First-principles data

KAgScTe3 in P21/m; r2SCAN+rVV10; closest Ag–Te contact distance: 2.76 Å; closest Sc–Te contact distance: 2.90 Å; closest K–Te contact distance: 3.48 Å
Fe4Pd5Pt4 in I4/m; r2SCAN; mean atomic volume: 14 Å3/atom
Mg2Ni3Al in P63/mmc; r2SCAN; free-carrier plasma frequency: 4.77 eV; root mean square (RMS) electron velocity on the Fermi surface: 5.19 ×10⁵ m/s; ρ·λ: 11.6 ×10⁻¹⁶ Ω m²; minimum plasma energy ħω_p: 3.73 eV; maximum plasma frequency: 6.36 eV; product of resistivity and electron mean free path along the most favourable axis: 6.66 ×10⁻¹⁶ Ω m²
K3PdRh3O8 in R-3m; r2SCAN; average Bader volume of K: 17.0 Å^3; average Bader volume of Pd: 11.8 Å^3; average Bader volume of Rh: 12.6 Å^3; average Bader volume of O: 12.0 Å^3